Compound	Space group	System	Method	Remark	Electronic DOS in a window of about ±0.4 eV centered on the Fermi energy [states/eV per atom]
La3PSe2	C2/m	neutral selenium on the phosphorus site, simulation box of 36 atoms	DFT-PBEsol	-	0.490
PtPbAsO6	P312	neutral Li interstitial, 27-atom cell	DFT (LDA)	-	0.297
CuAl5	P-6m2	neutral Al vacancy (site 3 of 3), 24-atom cell	DFT (LDA)	-	0.413
A15 triniobium tin	-	-	HSEsol	-	0.933
A15 Ti3Ir	Pm-3n	Ga substituting for Ti, 1 in 24	DFT (LDA)	-	1.282
Au32Al15Ge	I4/mmm	-	DFT (LDA)	-	0.235
Ga2GeBi	I-42d	neutral argon in an interstitial position, simulation box of 32 atoms	DFT (r2SCAN)	-	0.324
YCuIn5	P4/mmm	neutral indium on the copper site, simulation box of 28 atoms	DFT-PBEsol	-	0.386
Ti12NiAl3	P4/mmm	-	hybrid DFT (HSE06)	-	0.839
Ti2W4CN5	P3m1	chlorine at the carbon position, substituted fraction x = 1/4	hybrid DFT (HSE06)	doubtful: this method may have relaxed the cell to another structure than the given one	0.207
Sr5Ge2Si	I4/mcm	neutral germanium vacancy defect, simulation box of 32 atoms	optB88-vdW	-	0.423
Ba2ZnGa4Si3	P-4m2	neutral silicon vacancy defect (5-fold site), simulation box of 30 atoms	DFT (r2SCAN)	-	0.342